LAK on r2SCAN geometries predicts that a Zn atom (bonded to 4 O; to 5 O without the defect; 2.47 Å from the defect) at an O vacancy holding two H (charge +2; as one H on metal and a hydroxyl; the missing O was bonded to 1 In and 2 Zn; nearest metals Zn at 1.7 Å, In at 2.1 Å, Zn at 2.5 Å, In at 3.4 Å and In at 3.5 Å) in amorphous In-Zn oxide (In:Zn = 2:1) (remark: such values missed their lab check; a learned potential made the glass; the sign means little, as η is near 1) has a quadrupole coupling C_Q of ⁶⁷Zn of 26.5 MHz.
r²SCAN predicts that a Zn atom (neighbours O at 1.97, 2.00, 2.04, 2.11 and 2.13 Å; nearest metal In at 3.10 Å; 2.47 Å from the defect) at interstitial H (charge +1; as a hydroxyl; nearest metals Zn at 2.3 Å, Zn at 2.5 Å, Zn at 2.8 Å, Ga at 3.1 Å and Zn at 3.1 Å) in a-In–Ga–Zn–O with cation ratio In:Ga:Zn = 3:1:2 (remark: not checked against measurements; a learned potential made the glass; without the cell's charged background, about 0.2 eV higher per unit of positive charge; with the core hole its sign may differ) has an initial-state Zn 1s binding-energy shift (relative to its element's mean in the defect-free film) of -0.36 eV and an initial-state Zn 1s binding-energy shift (relative to the same atom without the defect) of -0.51 eV.
PBEsol on r2SCAN geometries gives amorphous Nb₂O₅ with one added Mg atom (q = +2 e, Fermi level in mid-gap, arithmetic mean over the global-minimum sites of the cells) (remark: not checked against measurements; a learned potential made the glass; the glass settled further in some cells) a solution energy (against bulk Mg) of -5.07 eV and a solution energy (against a free Mg atom) of -6.78 eV.
RPBE//r2SCAN+rVV10 predicts that the reaction Y* + 3 F* + 3 Hhfac(g) → Y(hfac)3(g) + 3 HF(g) at the added Y atom (originally bonded to 6 F) on YF₃(010) carrying one additional YF₃ formula unit (in-plane supercell area: 1.66 nm2) (remark: r2SCAN+rVV10 missed its lab check on which materials etch) has an overall reaction energy per atom removed of 0.89 eV.